Computed values

crystal; space group; system; functional; remark; result
densified a-SiO₂; -; one He atom, lowest-energy site in one cell, centered 2.86 Å from the nearest atom of the pristine glass, shortest contact He–O 2.87 Å; r2SCAN on r2SCAN+rVV10 geometries; "not checked against measurements; the glass is a bond-switching model"; binding energy of the dissolved species in the host (free gas as zero, negative if bound) 0.02 eV
HfNi2Si2; I4/mmm; r2SCAN structure; r2SCAN + SOC + Boltzmann transport with a constant mean free path; the same calculation in r2SCAN missed its lab check; "weak-field ordinary Hall coefficient at 295 K with the magnetic field along the a axis 1.02 ×10⁻¹⁰ m³/C; normal Hall coefficient at 295 K in a weak magnetic field parallel to c (negative for n-type conduction) 0.186 ×10⁻¹⁰ m³/C; 295 K ordinary Hall coeff. (low field, avg. over directions, − for electrons, + for holes) 0.743 ×10⁻¹⁰ m³/C"
amorphous InGaZnO4; -; "O atom (bonded to 3 In and 1 Ga; 3.40 Å from the defect) at an O vacancy (charge 0; the missing O was bonded to 1 In, 1 Ga and 1 Zn; nearest metals In at 1.8 Å, Zn at 1.9 Å, Ga at 2.3 Å, In at 2.9 Å and In at 3.5 Å)"; HSE06 on r2SCAN geometries; "such values missed their lab check; a learned potential made the glass"; ¹⁷O quadrupolar coupling constant C_Q 3.35 MHz
reaction Mo(CH3NCH2)(N(CH3)2)* → Mo(N(CH3)2)* + CH3NCH2* on Si-terminated hexagonal MoSi2(10-11); -; -; optB88-vdW//rev-vdW-DF2; this method puts whole depositions too far uphill; reaction energy relative to isolated adsorbed species, without coadsorbate interactions -0.38 eV
CCCHO_ads on molybdenum (110); -; -; optB88-vdW//rev-vdW-DF2; the same calculation in rev-vdW-DF2 missed its lab check; formation energy w.r.t. CH₄(g) + H₂O(g) + H₂(g) 2.26 eV
elementary step CH₃NHCH* + * → CH₃NHC* + H* on Cu(111); -; -; optB88-vdW//rev-vdW-DF2; not checked against measurements; reaction energy relative to isolated adsorbed species, without coadsorbate interactions 0.14 eV
monoclinic hafnium(IV) oxide; -; ruthenium replacing hafnium (Ru(Hf)); DD-RSH-CAM; less sure for a partly filled d or f shell; "(+/0) defect level above the top of the valence band 2.32 eV; (+/0) defect level below the bottom of the conduction band 4.47 eV; (0/-) defect level above the top of the valence band 3.27 eV; (0/-) defect level below the bottom of the conduction band 3.52 eV; (-/2-) defect level above the top of the valence band 4.76 eV; (-/2-) defect level below the bottom of the conduction band 2.02 eV"
gaseous Co(OAc)2; -; name: bis(acetato)cobalt; ωB97M-V//ωB97X-D3(BJ); -; energy of the relaxed, rearranged anion relative to the anion at the neutral geometry -0.77 eV
a Si dangling bond (backed by two Si and one O) near the interface of SiO2 on Si(001); -; 1.3 Å into the Si from interface 1; r²SCAN; "one site in one model; one charge is only metastable; the same calculation in HSE06 failed its lab check"; defect level (0/-1) above EV of silicon 0.97 eV
slab model of the orthorhombic Pca21 Hf₀.₅Zr₀.₅O₂ (011) surface (free-standing, 8 cation layers); -; polarization along the c axis, alternating Hf/Zr layers, coverage of 3 HCl per 37 Å² on each surface; LDA on r2SCAN+rVV10 geometries; "not checked against measurements; it may have no barrier to the lower form; some molecules are loosely bound and turn easily; sensitive to the arrangement of H; only metastable"; vacuum level of the positively polarized surface relative to the negatively polarized surface -1.97 eV
wurtzite AlN in which Be replaces 4.17% of the cations and O replaces 4.17% of the anions; -; cell and ions relaxed to zero stress, single Al₄₆Be₂N₄₆O₂ SQS cell; PBEsol; -; "κ⊥ (static, perpendicular to c, fixed strain) 8.34; clamped static relative permittivity along the c axis 9.77"
a-Al₂O₃ (7.2 OH/nm²); -; "reaction [C2H3O2]* + AlMe2(OiPr) → Me* + [C2H3O2]AlMe(OiPr)* (AlMe2(OiPr) = isopropoxodimethylaluminium) at a full inhibitor layer of acetic acid (bound by AcOH + OH* → C2H3O2* + H2O; 5.4 per nm²), less one molecule per cell,, 1.11 nm² surface unit cell, gas-phase pressure of 10 Pa"; transition-state theory on ωB97M-V//r2SCAN+rVV10; "not checked against measurements; an unconfirmed saddle; one patch of a glass that a learned potential made; the reference layer relaxed to a lower form; the slab has a lower form; with estimated vibrations"; log10(k/s⁻¹) from the adsorbed state at 250 °C -6.7
pristine free-standing h-BN monolayer with one H atom on its surface; -; -; RPBE-D3(0) on r2SCAN+rVV10 geometries; barely checked against measurements; "binding energy at the most stable site (relative to the free atom, positive if bound) 0.05 eV; energy relative to ½ H2 (at its deepest site) 2.23 eV"
pristine Ru(0001); -; "reaction [C5H9O2]* + Hf(NMe2)4 → NMe2* + [C5H9O2]Hf(NMe2)3* (Hf(NMe2)4 = tetrakis(dimethylamido)hafnium) at a full inhibitor layer of pivalic acid (bound by tBuCOOH → C5H9O2* + ½ H2; 3.8 per nm²), 1.57 nm² surface unit cell, gas-phase pressure of 10 Pa"; transition-state theory on optB88-vdW//r2SCAN+rVV10; "not checked against measurements; with estimated vibrations"; log10(k/s⁻¹) from the adsorbed state at 250 °C -14.1
slab model of the orthorhombic Pca21 ZrO₂ (111) surface (free-standing, 5 cation layers); -; 1×2 slab, polar c axis, OH⁻ and H⁺ adsorbed on the positive and negative faces respectively, 1 of each per 92 Å² cell; r2SCAN+rVV10; "not checked against measurements; sensitive to the arrangement of H; the k-mesh can miss a band edge"; "ionization potential (IP) on the positive-polarization side 5.95 eV; IP (P⁻ surface) 6.69 eV; electron affinity of the positive polar surface 2.45 eV; electron affinity (EA) on the face with negative polarisation charge 3.19 eV; calculated electronic band gap (counting any surface states) 3.50 eV"
hydrogen-covered 4H-SiC(112̄0); -; reaction SiH3(g) + H* → SiH4(g) (abstraction by a radical) at a surface Si atom, surface cell area 1.07 nm²; HSE06-D3(BJ)//r2SCAN+rVV10; not checked against measurements; "E_ads before reaction (negative = bound) -0.30 eV; E(separated products) − E(separated reactants) -0.05 eV; reaction energy excluding product desorption (separated reactants to adsorbed products) -0.30 eV; product desorption energy 0.26 eV"
Cl/Si(001)-(2×1) with rebonded SB-type steps; -; reaction GeH2(g) + Cl* → GeH2Cl* (insertion in a surface bond) at a surface Si atom that is rebonded to a step, surface cell area 4.73 nm²; r2SCAN+rVV10; -; "d_Ge-Si (new bond, final state) 2.38 angstrom; d_Ge-Cl (new bond, final state) 2.15 angstrom"
N(CH₃)₂ adsorbed on the Si-terminated C54-TiSi₂(111) surface precovered with 8.8 Si atoms/nm²; -; 1.82 nm² surface supercell; optB88-vdW//rev-vdW-DF2; "the same calculation in rev-vdW-DF2 missed its lab check on clean surfaces; the surface itself rearranges; the search may have missed a lower arrangement of the layer; the clean surface's cell may differ in width"; change in adsorption energy relative to the clean surface (positive = weaker binding) 0.08 eV
an adlayer of cod on Pt(111); -; 1.69 nm² cell, cod: 1,5-cyclooctadiene; optB88-vdW//rev-vdW-DF2; "not checked against measurements; a forced packing, past saturation"; "average chemisorption or physisorption energy per adsorbate at 3.5 per nm², negative if bound -1.58 eV; average chemisorption or physisorption energy per adsorbate at 4.1 per nm², negative if bound -0.89 eV"
outward migration of nitrogen at the Ni/Si-terminated (111) surface of NiSi; -; axes b < a < c, the most weakly bound atom of an adsorbed layer of 5.2 N atoms/nm² (4 per cell), with the others left on the surface, from its most stable site up to 2.15 Å deep to that on the surface; rev-vdW-DF2; "not checked against measurements; the layer reconstructs the surface, and other reconstructions may be lower"; "overall ΔE‡ (no ZPE correction) 0.44 eV; zero-point energy correction to the barrier -0.03 eV; pre-exponential factor k0 of the rate coefficient at 300 °C 8.4e+12 s⁻¹"
one Au atom on free-standing monolayer 1H-MoTe2 with two Te vacancies, one in each face and as close as they can be; -; -; r2SCAN+rVV10; this method missed its lab check; "binding energy at the most stable site, relative to the free atom (positive = bound) 3.28 eV; energy at the penetration transition state, referenced to the free atom -2.60 eV; ΔE at the most stable site vs. bulk Au 0.54 eV; transition-state energy for passing through the sheet, relative to bulk Au 1.21 eV; ΔE_min (ref. adatom on pristine sheet) -1.89 eV; saddle-point energy for permeation through the sheet, relative to an adatom on the pristine sheet -1.21 eV"
Al₇BN₈; Cm; zirconium replacing aluminum (Zr(Al)), ordered-alloy cell, site 4b, N coordination number 4, mean interatomic distance to these N atoms 1.90 Å; DD-RSH-CAM; "a further charge may be stable; this method missed its lab check"; highest stable charge state 1 e
samarium-doped tetragonal HfO₂ (space group P42/nmc) with Sm on 18.8% of its cation sites and compensating vacancies on 4.69% of its O sites; -; cell and ions relaxed to zero stress, single Hf₂₆Sm₆O₆₁ SQS cell; HSE06 on r2SCAN+rVV10 geometries; "the same calculation in r2SCAN+rVV10 missed its lab check; the polar phase is strongly distorted; the tetragonal cell is distorted, and is tetragonal only on average; nearer to cubic than to tetragonal"; relative energy with respect to the ferroelectric Pca2_1 phase -65.7 meV per formula unit
the gas-phase dissociation VOCl3⁺ → VCl3 + O⁺; -; -; ωB97M-V//ωB97X-D3(BJ); "not checked against measurements; unsure, as CCSD(T) disagrees"; energy change on dissociation at 0 K 7.30 eV